{"formula": "In2O3 with an amorphous structure", "case": "reaction In-O + NH3 → In-NH2 + H-O of one molecule with one In-O bond, at one 2.15 Å In–O bond chosen for a low-energy product, with the attacked In bonded to 6 O and the leaving O bonded to 4 In at 95°, 103° and 124° to the bond", "xc": "rev-vdW-DF2 on r2SCAN+rVV10 geometries", "remark": "not checked against measurements; a learned potential made the glass; the search is unsure in glasses with a metal", "energy of the molecule beside the bond before it reacts (relative to the free gas and the empty glass) [eV]": 1.16}
{"formula": "HfSiO4 with an amorphous structure", "case": "reaction Si-O + CH3OH → Si-OCH3 + H-O of one molecule with one Si-O bond, at a typical Si–O–Si linkage of 133°, breaking bond 1.62 Å, target Si bonded to 4 O, leaving O to 2 Si", "xc": "rev-vdW-DF2 on r2SCAN+rVV10 geometries", "remark": "barely checked against measurements; a learned potential made the glass; probably about 0.2 eV too low, to judge by coupled cluster on molecules; the search is unsure in glasses with a metal", "transition-state energy (relative to the free gas and the empty glass) [eV]": 1.88, "activation barrier (from the molecule's lowest state beside the bond) [eV]": 0.64}
{"formula": "amorphous In-Ga-Zn-O (In:Ga:Zn = 1:3:6)", "case": "Zn atom (bonded to 4 O; 3.47 Å from the defect) at an O vacancy holding one H (charge -1; as H on metal; the missing O was bonded to 2 Ga and 2 Zn; nearest metals Zn at 1.8 Å, Zn at 2.2 Å, Ga at 2.7 Å, Ga at 3.1 Å and Ga at 3.4 Å)", "xc": "LAK on r2SCAN geometries", "remark": "such values missed their lab check; a learned potential made the glass; it may ionize in a larger cell; metals trap two of the electrons, and in HSE06 such forms are almost never as stable as charge +1", "quadrupole coupling C_Q of ⁶⁷Zn [MHz]": -19.5}
{"formula": "single Mn atom adsorbed on Ti(0001) at a biaxial strain of −1.5%", "xc": "r2SCAN+rVV10", "remark": "this method missed its lab check on metal adatoms; the adatom is metastable, as it's lower once it enters or rearranges the surface; functionals disagree on its spin", "adsorption energy from the free atom (negative if bound) [eV]": -3.206}
{"formula": "monoclinic HfO2", "sg": "P21/c", "case": "Tc on Hf's site, charge +1, spin 1, about C1 symmetry, nucleus: O with 1 Tc at 2.06 Å and 3 Hf at 2.17 to 2.28 Å, 2.06 Å from the atom with the most spin", "xc": "DFT-HSE06", "isotropic ¹⁷O hyperfine coupling a [MHz]": -1.44, "axial ¹⁷O hyperfine coupling b (A∥ = a + 2b) [MHz]": -3.20, "quadrupole coupling eQVzz/h of ¹⁷O [MHz]": -4.19, "field-gradient asymmetry η": 0.24, "net spin on the atom (in its Voronoi cell) [electrons]": 0.038, "net p spin on the atom (in its PAW sphere) [electrons]": 0.015}
{"formula": "adlayer of atomic Ni on Ni/Si-terminated NiSi(010) (axes b < a < c)", "case": "surface cell area 1.16 nm²", "xc": "rev-vdW-DF2", "remark": "not checked against measurements; the surface itself rearranges; at best metastable in rev-vdW-DF2; lies above a mixture of thinner and denser layers in rev-vdW-DF2; may be far too high, as forms that rebuild the surface were set aside", "mean formation energy per adsorbate (20.8 per nm², against Ni(s)) [eV]": 0.03}
{"formula": "Pt", "sg": "Fm-3m", "case": "Au on Pt's site next to a vacancy of Pt, in the lowest form on its migration path", "xc": "RPBE", "remark": "a rival form or path lies close; the same calculation in PBEsol missed its lab check", "relaxation volume [Å³]": -4.5}
{"formula": "amorphous oxide of In and Ga in the atomic ratio 1:2", "case": "Ga atom (bonded to 5 O; 3.55 Å from the defect) at an O vacancy holding one H (charge +1; as H on metal; the missing O was bonded to 1 In and 2 Ga; nearest metals Ga at 1.7 Å, In at 2.2 Å, Ga at 2.4 Å, In at 3.2 Å and Ga at 3.6 Å)", "xc": "HSE06 on r2SCAN geometries", "remark": "such values missed their lab check; a learned potential made the glass; the sign means little, as η is near 1", "quadrupole coupling C_Q of ⁷¹Ga [MHz]": -14.0}
{"formula": "diamond cubic Si", "case": "Au at a substitutional site complexed with the vanadium interstitial, charge 0, spin 1, about C3v symmetry, nucleus: Si with 4 Si at 2.33 to 2.36 Å, 4.79 Å from the atom with the most spin, mean of 3 alike", "xc": "PBEsol on HSE06 geometries", "net spin on the atom (in its Voronoi cell) [electrons]": 0.017}
{"formula": "an N vacancy with added H near the interface of Si3N4 on the polar faces of GaN", "case": "1.2 Å into the amorphous Si3N4 from interface 1, the Ga face, (0001), of GaN against Si3N4", "xc": "HISS", "remark": "one site in one model; the passivant doesn't stay bonded at the defect; not checked against measurements", "binding energy (positive if bound) relative to a free H atom (charge +2 before and after) [eV]": 3.98, "binding energy (positive if bound) relative to a free H atom (Fermi level at the VBM of GaN) [eV]": 2.38, "binding energy (positive if bound) relative to a free H atom (Fermi level at mid-gap of GaN) [eV]": 2.87}
{"formula": "reaction Ir(C2H4)2(acac)* → Ir(CH3C(O)CC(CH3)O)(C2H4)2* + H* on Ir(111) precovered with 6.2 CH3 per nm²", "case": "1.61 nm² cell, acac: acetylacetonate", "xc": "optB88-vdW//rev-vdW-DF2", "remark": "the same calculation in rev-vdW-DF2 missed its lab check on clean surfaces' barriers; it binds differently on the clean surface", "energy of the transition state less that on the clean surface, both relative to the gas [eV]": 2.41}
{"formula": "amorphous oxide of In and Zn in the atomic ratio 1:2", "case": "O atom (bonded to 2 In and 2 Zn at 2.01 to 2.34 Å), defect-free, melt-quenched sample 5", "xc": "HSE06 on r2SCAN geometries", "remark": "such values missed their lab check; a learned potential made the glass", "quadrupole coupling C_Q of ¹⁷O [MHz]": -3.96}
{"formula": "amorphous oxide of Ga and Zn in the atomic ratio 2:1", "case": "O atom (bonded to 2 Ga and 1 Zn; 3.42 Å from the defect) at an O vacancy with one H 2.2 Å away (charge -1; as H on metal; the missing O was bonded to 2 Ga and 1 Zn; the metals nearest to the vacant site are Ga at 1.2 Å, Zn at 1.9 Å, Ga at 2.4 Å, Ga at 2.7 Å and Zn at 3.1 Å)", "xc": "DFT-r2SCAN", "remark": "such values missed their lab check; a learned potential made the glass; metals trap two of the electrons", "quadrupole coupling C_Q of ¹⁷O [MHz]": 6.29, "field-gradient asymmetry η": 0.55}
{"formula": "bare Ru(0001)", "case": "gain peak (mostly the bend of CH bonded to two C, Pt and Ru; the higher in wavenumber of 2 such) in the infrared difference spectrum (after less before, reacting groups only, field normal to the surface, 20 cm-1 line width) of the step Pt(MeCp)Me3 → C9H15Pt* + H* (Pt(MeCp)Me3 dissociates at a C-H bond of the ring's methyl), 1.0 nm² cell", "xc": "r2SCAN+rVV10", "remark": "such values missed their lab check in r2SCAN+rVV10; the product may have lower forms", "harmonic wavenumber [cm-1]": 1399}
{"formula": "monoclinic ZrO2", "sg": "P21/c", "case": "interstitial O, net spin 0 μB at charge 0 and 1 μB at charge -1", "xc": "DD-r2SCAN + one-dimensional multiphonon theory with HSE06 coupling", "remark": "a lower electronic state was found; one charge is never the lowest (negative U); one vibration describes it poorly; from an extrapolated curve; such values missed their lab check badly, and real capture can be far faster", "direct multiphonon capture cross-section at 300 K (electron capture at charge 0) [cm²]": 9.5e-16}
{"formula": "zircon-type O4SiZr", "case": "Y_Zr-Va_O pair, lowest-energy structure taken separately for each charge", "xc": "DD-r2SCAN", "remark": "not checked against measurements", "lowest principal value of the elastic dipole (positive if it expands the crystal) (charge -1, Fermi level at the valence band top) [eV]": 2.9, "middle principal value of the elastic dipole (positive if it expands the crystal) (charge -1, Fermi level at the valence band top) [eV]": 7.8, "highest principal value of the elastic dipole (positive if it expands the crystal) (charge -1, Fermi level at the valence band top) [eV]": 8.5}